- dimerized Si(100)-(2×1) slab with one Si–OH and one Si–H bond per dimer (all Si–OH on the same side of the row), band of the bend of OH bonded to Hf and Si (one mode per cell) at the reacting site before the step O-H* + O-HfCl3* → (O)2HfCl2* + HCl (earlier: HfCl4 binds at O-H and loses Cl as HCl), supercell cross-section 1.2 nm²: r2SCAN+rVV10 (remark: not checked against measurements) integrated IR absorption intensity per cell, polarised along the surface normal 130 km/mol
- product complex of the gas-phase protolysis Nb((CH3)3CN)(N(CH3)2)3 + CH3CH(CH3)OH → Nb(CH3CH(CH3)O)((CH3)3CN)(N(CH3)2)2 + HN(CH3)2, S = 0: PBE0-D3(BJ)//ωB97X-D3(BJ) (remark: not checked against measurements) relative enthalpy at 298 K (vs. separated reactants) -104.8 kJ/mol
- rutile SnO₂ (P4₂/mnm), Hg_Sn, charge -1, spin 1/2, about C2h symmetry, nucleus: O with 2 Sn at 2.03 Å and 1 Hg at 2.14 Å, 2.14 Å from the atom with the most spin, mean of 2 alike: HSE06 isotropic hyperfine parameter a for ¹⁷O -72.3 MHz, ¹⁷O anisotropic hfi parameter (A∥ − a)/2 -25.8 MHz, nuclear quadrupole coupling constant of ¹⁷O 8.01 MHz, η 0.34, Voronoi atomic spin population ρ 0.155 electrons, atomic s spin population ρ_s (PAW sphere) 0.010 electrons
- amorphous SiO₂ surface with a coverage of 4.1 OH/nm², etch step (*O)2SiF2 + H(g) → (*O)SiHF2 + *O• (H• breaking the Si-O back bond, from the Si side; once the site has reacted with 1 HF), site with one Si having initial d(Si–F) = 1.57, 1.58 Å and d(Si–O) = 1.60, 1.61 Å, breaking the 1.61 Å bond, cell area 1.45 nm²: RPBE//r2SCAN+rVV10 (remark: r2SCAN+rVV10 missed its lab check on barriers; a lower path may exist; one patch of a glass that a learned potential made; one site of one small amorphous model; semilocal DFT tends to lower or remove radicals' barriers; the saddle may be that of another motion; the surface is metastable, as it has a lower form) activation barrier relative to the adsorbed reactants 1.73 eV, E(TS) − E(separated reactants) 1.84 eV, reverse barrier from an intermediate 0.40 eV, overall reaction barrier, taken as the greatest climb from any state to one after it 1.84 eV
- Ga₂O₃ in the amorphous state, O atom (bonded to 3 Ga; 3.18 Å from the defect) at an O vacancy (charge 0; the missing O was bonded to 3 Ga; nearest metals Ga at 1.5 Å, Ga at 1.6 Å, Ga at 2.1 Å, Ga at 3.2 Å and Ga at 3.4 Å): r2SCAN (remark: such values missed their lab check; a learned potential made the glass) C_Q(¹⁷O) 6.78 MHz, quadrupole asymmetry parameter η 0.02
- bismuth- and potassium-codoped perovskite SrHfO₃, 1 Bi and 1 K for Sr per 8 formula units, minimum-energy configuration among those sampled, fully optimized, Pm symmetry, a ≤ b ≤ c in pseudocubic notation, monodomain, clamped-cell response at 0 K: r2SCAN+rVV10 with PBEsol's Born charges and ε∞ (remark: not checked against measurements; the cell is polar, so this may be a frozen ferroelectric's response) ε_r along a between E = −1 and +1 MV/cm 36.0, P_ind along a at 1 MV/cm 3.10 μC/cm², stored energy density at 1 MV/cm along a 1.58 J/cm³
- sapphire (Al₂O₃), Auᵢ, charge 0, spin 1/2, about C1 symmetry, nucleus: O with 3 Al at 1.82 to 1.99 Å and 1 Au at 2.13 Å, 2.13 Å from the atom with the most spin: PBEsol on HSE06 geometries (remark: this charge is never the stable one) isotropic hyperfine parameter a for ¹⁷O -97.5 MHz, ¹⁷O anisotropic hfi parameter (A∥ − a)/2 -21.3 MHz, nuclear quadrupole coupling constant of ¹⁷O 2.56 MHz, Voronoi atomic spin population ρ 0.127 electrons
- second reaction intermediate for Si–N bond cleavage by H₃PO₄ in the silicon nitride cluster model Si(OH)₃-NHSi(OH)₃ in aqueous solution, 3 further explicit waters, etchant at 1 mol/L, associative path; at this point: adduct: ωB97M-V/SMD//B3LYP-D4 Wiberg bond index of the Si–N bond to the leaving group 0.43, central Si atomic charge (IAO) 1.87 e, q_IAO(leaving N) -0.97 e
- As vacancy in the interfacial region between Al₂O₃ and the In-terminated InAs(001) substrate, interface 1 (Al₂O₃ on the upper cation-terminated (001) face of InAs), 2.0 Å into InAs, bonded to 4 In: r2SCAN (remark: one site in one model; shallow levels aren't counted; a nearby site is lower; a lower state of another sort isn't counted; includes a wider rearrangement of the stack; the defect moves or rebonds away from this site) charge state with the lowest formation energy at every Fermi level in the InAs gap 1 e
- reaction Ru(CH3)Cp(CO)2* → Ru(CH2)Cp(CO)2* + H* on Ru(0001) precovered with 10.1 O per nm², cell cross-section 1.59 nm^2: harmonic transition-state theory on r2SCAN+rVV10//rev-vdW-DF2 (remark: the same calculation in rev-vdW-DF2 missed its lab check on clean surfaces' barriers; any barrier to entering the layer is left out; may be too fast, as any rise to the separated fragments isn't counted) log10 of the reactive sticking probability at 300 °C, assuming no blocking by the layer -4.4
- diffusion of the interstitial C along the coincidence interface of RuAl(110) with O-terminated α-quartz SiO2(0001), matched at 10:6 surface cells, rotated by 0°, SiO2 strained by 1.1% and -1%: PBEsol (remark: the same calculation in r2SCAN missed its lab check; an idealized interface; some host atoms leave their sites in the lowest form; not relaxed in its magnetic state; the interface was relaxed in a higher electronic state) barrier height for diffusive migration along [001] 2.00 eV, barrier height for diffusive migration along [1-10] 1.34 eV, lowest-direction migration energy relative to bulk -0.39 eV, migration barrier in the easiest direction minus the bulk's, plus the segregation energy -0.95 eV
- CH₃OH/Rh(100) adsorption system: rev-vdW-DF2 (remark: this method missed its lab check on binding energies) harmonic ΔG_ads at 200 °C, 10 Pa 0.48 eV, harmonic ΔG_ads at 300 °C, 10 Pa 0.71 eV, harmonic ΔG_ads at 400 °C, 10 Pa 0.93 eV